First-principles data

bare Mo(110) vs. AlN(0001), surface Al atoms ¾ NH$_{2}$-capped and ¼ NH$_{3}$-capped, initial uptake of tetrakis(dimethylamido)molybdenum with no inhibitor, precursor supplied at 10 Pa | transition-state theory on rev-vdW-DF2//r2SCAN+rVV10 (no better than guessing on published processes) (remark: this method missed its lab check on sticking probabilities; first steps on ideal surfaces, not a film's selectivity; this approach missed its lab check on selectivity; uptake on AlN may be too low; uptake on Mo(110) may be too high) | log10(R_Mo(110)/R_AlN) for uptake at 150 °C: 23.2 | log10(R_Mo(110)/R_AlN) for uptake at 250 °C: 20.4 | log10(R_Mo(110)/R_AlN) for uptake at 350 °C: 18.5